## rhombohedral CrF<sub>3</sub> (R-3c)
PBEsol+U results
static k value: 6